Task: estimate the DFT (r2SCAN) result for tetragonal Sb2TaW (space group P-4m2, #115) (no spin).
Answer: mass density 8.67 g/cc, cohesive energy Ec 3.79 eV atom⁻¹ and density of states at the Fermi energy 2.09 per eV per atom

Task: estimate the r2SCAN+U result for Na2LiMoF6 (space group P21/c).
Answer: mass density 3.69 g/cc and decomposition energy ΔEd (compound minus competing phases) 0 meV per atom

Q: What does r2SCAN+D4 give for tetragonal AsF3I2 (space group I-4, #82)?
A: The mass density is 4.31 g/cc and the decomposition energy ΔEd (compound minus competing phases) is 116 meV per atom.

Task: estimate the r2SCAN+U result for orthorhombic manganese(IV) fluoride (space group Cmce, #64).
Answer: mass density 3.72 g/cc and decomposition energy ΔEd (compound minus competing phases) 43 meV per atom

Task: estimate the DFT (r2SCAN) result for tetragonal Fe2O6Sb (space group P42nm, #102).
Answer: mass density 5.94 g/cc, decomposition energy ΔEd (compound minus competing phases) 34 meV per atom and cohesive energy Ec 4.72 eV atom⁻¹

Task: estimate the DFT (r2SCAN) result for tetragonal ClGaO3Ra2 (space group P4/nmm, #129).
Answer: mass density 7.54 g/cc, decomposition energy ΔEd (compound minus competing phases) 89 meV per atom and cohesive energy Ec 4.75 eV atom⁻¹

Task: estimate the DFT-PBE result for cubic HfRu2Si (space group Fm-3m, #225).
Answer: mass density 11.46 g/cc, decomposition energy ΔEd (compound minus competing phases) -50 meV per atom and cohesive energy Ec 6.87 eV atom⁻¹

Q: What does DFT (r2SCAN) give for hexagonal elemental silicon (space group P6122, #178)?
A: The mass density is 2.13 g/cc and the decomposition energy ΔEd (compound minus competing phases) is 73 meV per atom.
In experiments on Si (Fd-3m), the density is 2.3283 g/cm³ (293 K).

Q: What does DFT (r2SCAN) give for cubic CrISe (space group F-43m, #216)?
A: The mass density is 5.14 g/cc, the decomposition energy ΔEd (compound minus competing phases) is 14 meV per atom and the cohesive energy Ec is 3.16 eV atom⁻¹.

Q: What does DFT (r2SCAN) give for Ti2Rh (space group I4/mcm)?
A: The mass density is 6.63 g/cc, the decomposition energy ΔEd (compound minus competing phases) is 166 meV per atom, the cohesive energy Ec is 5.44 eV atom⁻¹ and the density of states at the Fermi energy is 0.61 per eV per atom.
As measured, Ti2Rh (phase not stated) has a density of 6.76 g/cm³.

Task: estimate the DFT-PBE result for tetragonal AgTe2Tl (space group I-4m2, #119).
Answer: mass density 7.01 g/cc, decomposition energy ΔEd (compound minus competing phases) 59 meV per atom, cohesive energy Ec 2.44 eV atom⁻¹ and density of states at the Fermi energy 0.13 per eV per atom

Q: What does DFT-PBE give for AlAsO4 (space group Cmmm)?
A: The mass density is 4.93 g/cc and the cohesive energy Ec is 5.06 eV atom⁻¹.
In experiments on AlAsO4 (alarsite, P3121), the density is 3.32 g/cm³.

Task: estimate the r2SCAN+rVV10 result for orthorhombic CuGaTe4Zn2 (space group Pmn21, #31).
Answer: mass density 5.84 g/cc, decomposition energy ΔEd (compound minus competing phases) 12 meV per atom and cohesive energy Ec 2.98 eV atom⁻¹

Task: estimate the DFT (r2SCAN) result for monoclinic Ni7O11Ti2 (space group C2/m, #12).
Answer: mass density 5.80 g/cc, decomposition energy ΔEd (compound minus competing phases) 46 meV per atom and cohesive energy Ec 5.44 eV atom⁻¹

Task: estimate the r2SCAN+rVV10 result for KAlBr4 (space group Pnna).
Answer: mass density 3.29 g/cc, decomposition energy ΔEd (compound minus competing phases) -50 meV per atom and cohesive energy Ec 3.34 eV atom⁻¹

Task: estimate the r2SCAN+rVV10 result for LiCu3I4 (space group P-43m).
Answer: mass density 5.27 g/cc and cohesive energy Ec 2.93 eV atom⁻¹

Task: estimate the DFT-PBE result for hexagonal HLaTe (space group P63/mmc, #194).
Answer: mass density 6.46 g/cc, decomposition energy ΔEd (compound minus competing phases) -113 meV per atom and cohesive energy Ec 4.23 eV atom⁻¹

Q: What does r2SCAN+U give for Li2WTcO6 (space group R3)?
A: The mass density is 6.44 g/cc and the decomposition energy ΔEd (compound minus competing phases) is 35 meV per atom.

Task: estimate the r2SCAN+rVV10 result for scheelite-type KO4Os.
Answer: mass density 4.97 g/cc, decomposition energy ΔEd (compound minus competing phases) -18 meV per atom and cohesive energy Ec 4.90 eV atom⁻¹

Task: estimate the r2SCAN+rVV10 result for α-rubidium azide (space group I4/mcm, #140).
Answer: mass density 2.95 g/cc, decomposition energy ΔEd (compound minus competing phases) -43 meV per atom and cohesive energy Ec 4.04 eV atom⁻¹
Experiment gives it a density of 2.79 g/cm³.

Q: What does DFT (r2SCAN) give for Fe5Sb4 (space group P63/mmc)?
A: The mass density is 7.99 g/cc, the decomposition energy ΔEd (compound minus competing phases) is 128 meV per atom, the cohesive energy Ec is 3.59 eV atom⁻¹ and the density of states at the Fermi energy is 0.52 per eV per atom.

Task: estimate the DFT-PBE result for monoclinic Ag3RbS2 (space group C2/m, #12).
Answer: mass density 5.46 g/cc, decomposition energy ΔEd (compound minus competing phases) 23 meV per atom and cohesive energy Ec 2.80 eV atom⁻¹

Q: What does DFT (r2SCAN) give for orthorhombic copper thiogallate (space group Pmc21, #26)?
A: The mass density is 4.41 g/cc, the decomposition energy ΔEd (compound minus competing phases) is 12 meV per atom and the cohesive energy Ec is 3.86 eV atom⁻¹.
Experiment gives CuGaS2 (gallite, I-42d) a density of 4.35 g/cm³ (calculated from X-ray cell).

Task: estimate the DFT (r2SCAN) result for orthorhombic chromic anhydride (space group Ama2, #40).
Answer: mass density 2.82 g/cc and cohesive energy Ec 4.64 eV atom⁻¹
As measured, it has a density of 2.81 g/cm³ (orthorhombic) and a cohesive energy of 4.4911 eV per atom (rhombic, 0 K).